ruthenium aluminide, (110)-oriented film, thickness ~11 Å, Si replacing the outermost Al atoms by DFT-PBE -> average nearest-neighbor distance ⟨dNN⟩ 2.538 angstrom, vertical distance between the top and bottom atoms 8.442 angstrom, separation between a replacement atom and the closest atom in the rest of the thin film 2.457 angstrom
zinc-blende GaN (space group F-43m), (110) surface, 4.8 Å film by DFT-PBEsol -> average nearest-neighbor distance ⟨dNN⟩ 1.874 angstrom, z_max − z_min of the slab's atomic positions 3.280 angstrom, minimum interatomic distance 1.845 angstrom
(11-20) SnGe2Se3 surface (space group P3m1), film 6.0 angstroms in thickness by DFT-PBEsol -> average nearest-neighbor distance ⟨dNN⟩ 2.529 angstrom, z_max − z_min of the slab's atomic positions 4.064 angstrom, minimum interatomic distance 2.347 angstrom
(010) ordered Ta0.5Nb0.5P surface (space group Pc), film 9.4 angstroms in thickness by DFT-r2SCAN -> average nearest-neighbor distance ⟨dNN⟩ 2.474 angstrom, z_max − z_min of the slab's atomic positions 8.389 angstrom, minimum interatomic distance 2.383 angstrom
(100) titanium dioxide-II surface, film 9.1 angstroms in thickness by DFT-PBEsol -> average nearest-neighbor distance ⟨dNN⟩ 1.837 angstrom, z_max − z_min of the slab's atomic positions 8.853 angstrom, minimum interatomic distance 1.769 angstrom
(010) GeSi4C surface (space group Imm2), film 7.3 angstroms in thickness by DFT-PBEsol -> average nearest-neighbor distance ⟨dNN⟩ 2.142 angstrom, z_max − z_min of the slab's atomic positions 6.300 angstrom, minimum interatomic distance 1.916 angstrom
α-cristobalite SiO2 (space group P41212), (100) surface, 10.1 Å film by DFT-PBEsol -> average nearest-neighbor distance ⟨dNN⟩ 1.583 angstrom, z_max − z_min of the slab's atomic positions 9.252 angstrom, minimum interatomic distance 1.531 angstrom
(100) ordered Mg0.2Zn0.8O surface (space group I-4), film 7.2 angstroms in thickness by DFT-PBEsol -> average nearest-neighbor distance ⟨dNN⟩ 1.911 angstrom, z_max − z_min of the slab's atomic positions 6.536 angstrom, minimum interatomic distance 1.861 angstrom
(010) CaCdS2O8 surface (space group Amm2), film 10.4 angstroms in thickness by DFT-PBEsol -> average nearest-neighbor distance ⟨dNN⟩ 1.621 angstrom, z_max − z_min of the slab's atomic positions 9.298 angstrom, minimum interatomic distance 1.461 angstrom
(100) lithium tantalate surface (space group Cmcm), film 6.6 angstroms in thickness by DFT-PBEsol -> average nearest-neighbor distance ⟨dNN⟩ 1.875 angstrom, z_max − z_min of the slab's atomic positions 6.086 angstrom, minimum interatomic distance 1.832 angstrom
(010) HfTa2C3 surface (space group Immm), film 9.0 angstroms in thickness by DFT-r2SCAN -> average nearest-neighbor distance ⟨dNN⟩ 2.168 angstrom, z_max − z_min of the slab's atomic positions 6.825 angstrom, minimum interatomic distance 2.057 angstrom
(11-20) SnGe2SeTe2 surface (space group P3m1), film 4.1 angstroms in thickness by DFT (LDA) -> average nearest-neighbor distance ⟨dNN⟩ 2.659 angstrom, z_max − z_min of the slab's atomic positions 2.236 angstrom, minimum interatomic distance 2.521 angstrom